crystal & space group & system & theory & density of states within about 0.4 eV of the Fermi level [states/eV per atom] \\
\hline
Pd₄Ti₃ & R3̄ & neutral antisite titanium on the palladium sublattice (Ti_Pd) (14-fold site), 28-atom cell & r²SCAN & 1.049 \\
Co₃SnGe₂ & P6/mmm & zinc on the tin site (Zn_Sn), 1 in 6 & r²SCAN & 0.617 \\